* Ir_Ta in a-Ta2N, site-averaged: r2SCAN (remark: not checked against measurements; a learned potential made the glass; other atoms move most in some hops; some hops don't start from their lowest state; sites were chosen for an easy hop of the host's atom) activation barrier for a jump into an adjacent vacant Ta site 0.59 eV
* Sn on Ta's site in amorphous TaC, mean over sites: PBEsol on r2SCAN geometries (remark: not checked against measurements; a learned potential made the glass; some hops don't start from their lowest state; other atoms move most in some hops; some hops end in hardly any well; only 2 sites gave a value; sites were chosen for an easy hop of the host's atom) activation barrier for a jump into an adjacent vacant Ta site 0.92 eV, activation energy of the vacancy hop relative to that of Ta itself (difference in barriers minus vacancy binding) -1.55 eV
* Pd on Ta's site in amorphous TaN, mean over sites: PBEsol on r2SCAN geometries (remark: not checked against measurements; a learned potential made the glass; some hops end in hardly any well; sites were chosen for an easy hop of the host's atom) activation barrier for a jump into an adjacent vacant Ta site 0.16 eV
* K_Ta in a-Ta4N5, site-averaged: PBEsol on r2SCAN geometries (remark: not checked against measurements; a learned potential made the glass; only 1 site gave a value; sites were chosen for an easy hop of the host's atom) activation barrier for a jump into an adjacent vacant Ta site 3.25 eV
* Rh_Ta in a-Ta39Al14N47, site-averaged: r2SCAN (remark: not checked against measurements; a learned potential made the glass; some hops don't start from their lowest state; sites were chosen for an easy hop of the host's atom) activation barrier for a jump into an adjacent vacant Ta site 1.47 eV
* Pd on Ta's site in amorphous Ta4N5, mean over sites: r2SCAN (remark: not checked against measurements; a learned potential made the glass; sites were chosen for an easy hop of the host's atom) activation barrier for a jump into an adjacent vacant Ta site 0.84 eV
* Ru_Ta in a-Ta4N, site-averaged: PBEsol on r2SCAN geometries (remark: not checked against measurements; a learned potential made the glass; sites were chosen for an easy hop of the host's atom) activation barrier for a jump into an adjacent vacant Ta site 1.34 eV
* Mo_Ta in a-TaN, site-averaged: PBEsol on r2SCAN geometries (remark: not checked against measurements; a learned potential made the glass; other atoms move most in some hops; some hops don't start from their lowest state; the electronic state varies in some hops; sites were chosen for an easy hop of the host's atom) activation barrier for a jump into an adjacent vacant Ta site 1.19 eV